Calculated properties

* Al6Sb4Te3(010) [Cc]: r²SCAN+rVV10 surface energy 0.41 J/m2